missing O atom with S added, near the boundary of amorphous La2O3 on amorphous SiO2 (within non-crystalline La2O3, 1.8 Å from interface no. 1) was studied in r2SCAN (remark: one site in one model; one charge is only metastable; the glass itself may hold the carrier; includes a wider rearrangement of the stack; its depth differs with its charge; a broken-symmetry spin state; the same calculation in HSE06 missed its lab check), where its (-1/-2) charge transition level above the VBM of amorphous La2O3 equals 3.81 eV.